Calculated properties

LiNbO3-type FeScO3; r²SCAN+U; spontaneous weak-ferromagnetic magnetisation μ_0M 8.7 mT
MnTeO3 [Pnma]; r²SCAN; spontaneous weak-ferromagnetic magnetisation μ_0M 11.8 mT